Simulation summary

tetragonal Sr2As(100) surface in I4/mmm, no. 139, 4.8 Å thick film / PBEsol+D3(BJ) (remark: doubtful: it includes the strain energy of another functional's geometry) / surface energy γ: 0.56 J/m^2
orthorhombic AgGaSTe in I212121, no. 24, Bi-for-Te substitution (BiTe), 1 of 8 replaced / PBEsol / calculated electronic gap between occupied and empty levels: 0.000 eV
monoclinic Pb5SSe3Te(010) surface in Cm, no. 8, 6.5 Å thick film / r2SCAN / ionisation energy: 4.73 eV
AgIn, thin (100)-oriented layer, film thickness ~13 Å, plane indexed on the ordered lattice / HSE06 / vacuum work function: 3.96 eV
Ag4TeO5 in I4/m, (001) surface, 7.8 Å film / r2SCAN / nearest-neighbor distance averaged over all atoms: 2.044 Å / film thickness t from the outermost nuclear positions: 6.508 Å / smallest interatomic separation: 1.851 Å
Pu2TaRh9 in P-3m1, (0001) surface, 13.6 Å film / LDA / vacuum work function: 4.29 eV
monoclinic Mo5S3Se7 in Cm, no. 8, 2D form, 2 ML / HISS+SOC (remark: doubtful) / ionisation energy: 5.89 eV
tetragonal BaCaAu2(110) surface in P4/mmm, no. 123, 5.3 Å thick film / r2SCAN+D4 / surface energy γ: 0.61 J/m^2